When gaseous B(CH2Ph)Cl2 (name: (benzyl)dichloroborane) is calculated with r2SCAN-D4//ωB97X-D3(BJ) (remark: this method's mean absolute error is over its lab check's limit), the vertical ionization energy is 8.71 eV.
When Al2Br6(s) (molecular crystal, sp. gr. P21/c, Z(primitive) = 2) is calculated with rev-vdW-DF2 (remark: this method missed its lab check on differences between like compounds; melting and decomposition are ignored; a very soft mode may overstate the entropy and pressure; this functional's sublimation energies depend on the pseudopotentials), the log10 VP (Pa, 25 °C) is -0.7, the log10 VP (Pa, 50 °C) is 0.5, the log10 VP (Pa, 100 °C) is 2.5, the log10 VP (Pa, 150 °C) is 4.0 and the temperature giving 1 Torr saturation vapor pressure over the solid is 363 K.